With r²SCAN, we obtain for Cs2SrMgBi2 (P-4m2) a CBM effective mass of 0.14 m_0.
Calculations on Pt incorporated on the Ir sublattice (Pt$_{Ir}$) in tetragonal IrNi$_2$ (I4/mmm, tetragonal) (Pt doping level: 20%) with PBEsol yield a mean density of states in a window of roughly ±0.4 eV centred on E$_F$ of 1.728 states/eV per atom and a spin polarization near E$_F$ of -5.96 %.
With PBEsol+D3, we obtain for the orthorhombic CsO$_2$Cl (100) surface (Cmcm, orthorhombic) (9.7 Å thick film) an electron affinity χ of 1.96 eV.
Calculations on a neutral V-on-Li antisite (next to 4 Li, 4 N and 2 V) in Li7VN4 (P42/nmc) (48-atom cell) with r²SCAN yield a calculated widest gap in the density of states around E$_F$ of 1.513 eV and a calculated energy separation between the highest filled and lowest empty states of 0.850 eV.
With r²SCAN, we obtain for orthorhombic Lu$_2$InF$_7$ (Cmmm, orthorhombic) a median optical transition energy of 10.44 eV.
With r2SCAN+rVV10, we obtain for a neutral Cu-site vacancy (V$_{Cu}$) (next to 4 Ag, 6 Cu and 2 Ni) in monoclinic NiAgCu$_6$ (Pm, monoclinic) (supercell size: 32 atoms) a mean density of states in a window of roughly ±0.4 eV centred on E$_F$ of 0.447 states/eV per atom.
With HSE06, we obtain for a neutral interstitial H atom (H$_{i}$) in hexagonal Mo$_2$CSi (P$\bar{6}$m2, hexagonal) (vs. pure elements, 36 atoms/cell) (remark: doubtful: it includes the strain energy of another functional's geometry) a formation enthalpy of 0.14 eV.
Calculations on monoclinic Ga$_{12}$Te$_3$Se$_3$S$_4$ (P2/m, monoclinic) with PBEsol yield a mean density of states in a window of roughly ±0.4 eV centred on E$_F$ of 0.331 states/eV per atom and a ΔE$_{mix}$ vs. R$\bar{3}$m Ga$_6$Se$_3$S$_2$ and R$\bar{3}$m Ga$_6$Te$_3$S$_2$ of 8.426 meV/atom.
With rev-vdW-DF2, we obtain for monoclinic Rb$_2$SrSn$_2$Se$_4$ (C2/m, monoclinic) a calculated band gap of 0.71 eV.
Calculations on the orthorhombic CaNi$_2$O$_5$ (100) surface (Pmmn, orthorhombic) (8.9 Å thick film) with r²SCAN yield a surface energy γ of 0.84 J m⁻².
With MACE-MPA-0 (machine-learned potential), we obtain for a neutral Sn antisite on the Ir site (Sn$_{Ir}$) in tetragonal Sc$_3$Ir$_2$Sn (P4/mmm, tetragonal) (vs. pure elements, 24 atoms/cell) a formation enthalpy of 1.45 eV.
Calculations on Ca incorporated on the Hf sublattice (Ca$_{Hf}$) in tetragonal Co$_2$HfSi$_2$ (I4/mmm, tetragonal) (1-in-5 replacement) with HSE06 yield a mean density of states in a window of roughly ±0.4 eV centred on E$_F$ of 0.268 states/eV per atom.